Computed values

Q: What does r2SCAN meta-GGA give for Rb2K5Au3O2 in I4/mmm?
A: The atomic volume is 31.5 A^3/atom.

Q: What does r2SCAN meta-GGA give for Hf$_{2}$ON$_{2}$ in P1, no. 1?
A: The spin-orbit-corrected cohesive energy E$_{coh}$ is 7.35 eV/atom.

Q: What does r2SCAN meta-GGA give for Y2FeIr4Si3 in P-4m2?
A: The bulk resistivity times mean free path along the axis where the product is largest is 42.9 ×10⁻¹⁶ Ω m².

Q: What does r2SCAN meta-GGA give for Al$_{3}$AgLa in I-4m2, no. 119?
A: The La 5d projected DOS at the Fermi level (states/eV per La atom) is 0.56, the La 4f projected DOS at the Fermi level (states/eV per La atom) is 0.056, the Ag 4d projected DOS at the Fermi level (states/eV per Ag atom) is 0.047 and the Al 3p projected DOS at the Fermi level (states/eV per Al atom) is 0.20.